Compound; Symmetry; Case; Method; Remark; Specific surface energy [J/m²]; experiment
CaPd2Ge2; I4/mmm, No. 139; (100)-oriented surface, film thickness 8.5 Å; DFT (LDA); doubtful: it includes the strain energy of another functional's geometry; 1.20; -
Zn5S2Se2Te; R3m, No. 160; (11-20)-oriented surface, film thickness 7.9 Å; MACE-MPA-0 (machine-learned potential); -; 0.23; -
Mg2PCl; P3m1, No. 156; (11-20)-oriented surface, film thickness 11.9 Å; DFT (PBE); -; 0.57; -
InAlAs2; P-3m1, No. 164; (10-10)-oriented surface, film thickness 13.3 Å; WC; doubtful: it includes the strain energy of another functional's geometry; 0.66; -
LiPS3; C2/m; (110) surface, 5.6 Å film; vdW-DF2; doubtful: it includes the strain energy of another functional's geometry; 0.25; -
wurtzite InAs; P63mc, No. 186; (10-10)-oriented surface, film thickness 14.9 Å; DFT (r2SCAN); -; 0.50; InAs (F-43m): surface energy 0.43 J/m² (single crystal, (110) face, indentation)
ferruccite (NaBF4); -; (001)-oriented surface, film thickness 6.9 Å; DFT (r2SCAN); -; 0.19; -
TaVO5; P21/m, No. 11; (010)-oriented surface, film thickness 3.7 Å; DFT (r2SCAN); -; 0.60; -
rock-salt PbTe; Fm-3m; (001) surface, 12.9 Å film; DFT (PBEsol); -; 0.22; -
Rb5Sr2Bi3; I4/mmm, No. 139; (100)-oriented surface, film thickness 5.9 Å; DFT (PBEsol); -; 0.23; -
WMo; Cmmm; (010) surface, 4.4 Å film; DFT (PBE); doubtful: it includes the strain energy of another functional's geometry; 2.98; -
rhombohedral CuScO2; -; (10-10)-oriented surface, film thickness 3.7 Å; MACE-MPA-0 (machine-learned potential); -; 1.81; -